DFT results

* MnFe2MgN (P4/mmm): r2SCAN (remark: doubtful: it relaxed to a cell whose proportions differ from the given one's by over 8%) longitudinal sound velocity v_l (polycrystalline) 6.447 km s⁻¹, transverse sound velocity v_t of the polycrystalline aggregate 3.299 km s⁻¹, Debye characteristic temperature from elastic data 479.9 K
* TlYbBr₃ (No. 221), in the unit cell of CsYbBr₃: MACE-MPA-0 (machine-learned potential) longitudinal sound velocity v_l (polycrystalline) 2.391 km s⁻¹, transverse sound velocity v_t of the polycrystalline aggregate 1.280 km s⁻¹, Debye characteristic temperature from elastic data 126.5 K
* U₃As₄ (No. 220): PET-OMat-S (machine-learned potential) longitudinal sound velocity v_l (polycrystalline) 3.857 km s⁻¹, transverse sound velocity v_t of the polycrystalline aggregate 2.133 km s⁻¹, Debye characteristic temperature from elastic data 253.0 K
* Co3Zn2B2 (Cmmm): PBEsol longitudinal sound velocity v_l (polycrystalline) 5.917 km s⁻¹, transverse sound velocity v_t of the polycrystalline aggregate 3.029 km s⁻¹, Debye characteristic temperature from elastic data 475.8 K